Simulation summary

Crystal, Symmetry, Case, Theory, Cell length a [Å], Cell length c [Å], Average of the 4 shortest interatomic distances from the doping site [Å], Volumetric strain based on volume per atom [%]
GaInCu2Se4, I-4, "point defect Hg(Ga), 1 of 4 replaced", GGA-PBEsol, 5.660, 11.47, 2.624, 1.210